Calculated properties

NaInCl4 in I-4 was studied in DFT-PBEsol, where its stiffness matrix element C11 equals 2.63 GPa, its stiffness matrix element C12 equals 4.51 GPa, its stiffness matrix element C13 equals 1.94 GPa, its stiffness matrix element C33 equals 2.72 GPa and its stiffness matrix element C44 equals 1.55 GPa.